Relaxed structures from a DFT study of the reaction CH2CHCH2* → CH2CHCH* + H* on Al/Rh-terminated RhAl(110) precovered with 5.9 AlCl per nm²

They can include metastable forms and reference structures, such as a clean host or a free molecule. Learned potentials proposed many of the starting structures, and made any amorphous part.

A slab (Al38Cl6Rh32), relaxed in rev-vdW-DF2 with the first 32 atoms held:
76
Lattice="10.3569 0 0 -3.4523 9.7646 0 0 0 25" pbc="T T F"
Rh 0.863 1.221 6
Al 3.452 1.221 6
Rh 6.042 1.221 6
Al 8.631 1.221 6
Al 0 3.662 6
Rh 2.589 3.662 6
Al 5.178 3.662 6
Rh 7.768 3.662 6
Rh -0.863 6.103 6
Al 1.726 6.103 6
Rh 4.315 6.103 6
Al 6.905 6.103 6
Al -1.726 8.544 6
Rh 0.863 8.544 6
Al 3.452 8.544 6
Rh 6.042 8.544 6
Al 0 0 8.114
Rh 2.589 0 8.114
Al 5.178 0 8.114
Rh 7.768 0 8.114
Rh -0.863 2.441 8.114
Al 1.726 2.441 8.114
Rh 4.315 2.441 8.114
Al 6.905 2.441 8.114
Al -1.726 4.882 8.114
Rh 0.863 4.882 8.114
Al 3.452 4.882 8.114
Rh 6.042 4.882 8.114
Rh -2.589 7.324 8.114
Al 0 7.324 8.114
Rh 2.589 7.324 8.114
Al 5.179 7.324 8.114
Rh 0.91 1.193 10.233
Al 3.456 1.226 10.232
Rh 6.021 1.255 10.216
Al 8.648 1.252 10.23
Al -0.016 3.638 10.234
Rh 2.615 3.633 10.245
Rh 7.721 3.7 10.244
Rh -0.892 6.112 10.23
Al 1.722 6.084 10.22
Rh 4.322 6.082 10.228
Al 6.905 6.103 10.232
Al -1.728 8.549 10.218
Rh 0.867 8.527 10.205
Al 3.456 8.547 10.202
Rh 6.058 8.551 10.19
Al 5.185 3.659 10.263
Al 5.159 7.359 12.227
Al 1.758 9.738 12.227
Rh -0.856 2.446 12.261
Rh 0.88 4.905 12.303
Al 3.456 4.87 12.321
Al -0.002 7.305 12.306
Rh 4.28 9.732 12.28
Al 10.267 0.062 12.407
Al 6.987 2.383 12.413
Al 1.66 2.471 12.447
Al -1.656 4.849 12.442
Rh 2.595 7.303 12.414
Rh 7.728 7.384 12.399
Rh -0.814 9.735 12.413
Rh 4.308 2.425 12.529
Rh 6.084 4.906 12.541
Al 1.645 5.975 14.27
Al 3.528 8.653 14.291
Al 3.705 0.961 14.409
Al 5.208 3.66 14.407
Al 6.686 6.397 14.405
Al -1.725 8.566 14.359
Cl 5.014 7.595 15.755
Cl 2.025 9.691 15.759
Cl -2.08 6.882 16.038
Cl 2.147 0.448 16.064
Cl 1.658 5.925 16.385
Cl 5.193 3.693 16.535
